Calculated properties

With PBEsol ΔSCF on r2SCAN+rVV10 geometries, we obtain for an F atom (bonded to Ge of the surface) of reacted NF3 (split into F2N (on Ge) and F (on Ge)) on Ge(100)-(2×1), with one OH and one H on each dimer, and every OH on the same side of the row (coverage 0.78 per nm²) (remark: other products may be lower) a F 1s core-level binding energy (CLBE, from the surface's pre-adsorption vacuum level, aligned to one measured peak) of 689.02 eV.
With HSE06 ΔSCF on r2SCAN+rVV10 geometries, we obtain for a surface F atom (bonded to Si, and to Al of the adsorbate; level with the adsorbate-free surface's top heavy atom) beside intact adsorbed AlEt3 on (0001)-oriented β-Si$_{3}$N$_{4}$ with 6.0 F per nm² and 6.0 NH per nm² (coverage 0.67 × 10¹⁴ cm⁻²) (remark: its lab check passed, but had no case like this; at best metastable, as a reacted form is lower) a F 1s core-level binding energy (CLBE, from the surface's pre-adsorption vacuum level, aligned to one measured peak) of 692.44 eV.